Ti2O3, (11-20) film, about 8 Å thick, with Se for the outermost O
functional: DFT (PBEsol)
DOS within ~0.2 eV of EF: 0.541 states/eV per atom

Th-Zn compound ThZn4 [I4/mmm], (100) slab, 6.3 Å film
functional: optPBE-vdW
DOS within ~0.2 eV of EF: 0.949 states/eV per atom

Ni3Cu4 [C2/m], (001) surface, 15.6 Å film
functional: r²SCAN+rVV10
DOS within ~0.2 eV of EF: 0.726 states/eV per atom
spin polarisation near the Fermi level: -52.12 %
largest single-site spin moment (m_max): 0.699 μ_B

Zr-Ta-Fe compound Zr2TaFe [P4mm], (110) slab, 8.8 Å film
functional: DFT (PBEsol)
DOS within ~0.2 eV of EF: 0.972 states/eV per atom
largest single-site spin moment (m_max): 0.000 μ_B

V-Al compound V5Al2 [C2/m], (100) slab, 9.1 Å film
functional: DFT (PBEsol)
DOS within ~0.2 eV of EF: 0.965 states/eV per atom

MoVSe4 (molybdenum vanadium selenide) [Pm], two-dimensional (2D) nanosheet, 2 layers
functional: r²SCAN+D3(BJ)
DOS within ~0.2 eV of EF: 0.596 states/eV per atom

(010)-oriented Ni3Sb2As2 surface [P21/c], 6.4 Å film
functional: r2SCAN meta-GGA
DOS within ~0.2 eV of EF: 0.938 states/eV per atom

Cu-In-Sn compound Cu6InSn [P-6m2]
functional: HISS
DOS within ~0.2 eV of EF: 0.235 states/eV per atom